DFT results

[isotropic Eliashberg theory in r2SCAN] Pr4Ge2Cl3 (No. 164): Tc (isotropic Migdal–Eliashberg) = 0.0 K
[isotropic Eliashberg theory in r2SCAN] Sc2AlSi (No. 38): Tc (isotropic Migdal–Eliashberg) = 0.0 K
[isotropic Eliashberg theory in r2SCAN] ScRhSi2 (No. 62): Tc (isotropic Migdal–Eliashberg) = 0.0 K
[isotropic Eliashberg theory in PBEsol] CaRh2 (No. 227): Tc (isotropic Migdal–Eliashberg) = 15.6 K [experimental value: superconducting temperature 6.4 K (C15)]
[isotropic Eliashberg theory in PBEsol] Sc2ZrN3 (Immm): Tc (isotropic Migdal–Eliashberg) = 0.1 K
[isotropic Eliashberg theory in r2SCAN] ScPdGa (No. 62): Tc (isotropic Migdal–Eliashberg) = 1.5 K
[isotropic Eliashberg theory in PBEsol] ZrTaC2 (No. 166): Tc (isotropic Migdal–Eliashberg) = 2.5 K
[isotropic Eliashberg theory in r2SCAN] Cu7Ge3 (No. 12): Tc (isotropic Migdal–Eliashberg) = 0.2 K
[Eliashberg theory (on r2SCAN's linear response, with PBEsol's spin-orbit correction)] La4ThSbTe4 (No. 87), spin-orbit: if heavy: Tc (isotropic Migdal–Eliashberg) = 0.2 K, r2SCAN superconducting critical temperature from the anisotropic Eliashberg equations with any spin–orbit coupling (SOC) correction applied = 0.3 K, electron-phonon coupling constant λ = 0.42, logarithmic moment ω_log of the Eliashberg spectral function at the r2SCAN level, after any spin-orbit correction = 9.1 meV, linear specific heat coefficient γel (r2SCAN, incl. any SOC correction) = 23.58 mJ/(mol K²), London magnetic penetration depth of the defect-free crystal (r2SCAN plus any SOC correction) = 54 nm
[isotropic Eliashberg theory in r2SCAN] PrAgAs2 (No. 62): Tc (isotropic Migdal–Eliashberg) = 0.0 K
[isotropic Eliashberg theory in PBEsol] Y3Ge2 (No. 127): Tc (isotropic Migdal–Eliashberg) = 3.4 K
[isotropic Eliashberg theory in r2SCAN] Ti4CN3 (No. 166): Tc (isotropic Migdal–Eliashberg) = 5.9 K